gaseous SiH2(OEt)2⁺, doublet, cation of: diethoxysilane | ωB97X-D3(BJ) | angle between two Si–O bonds 102 °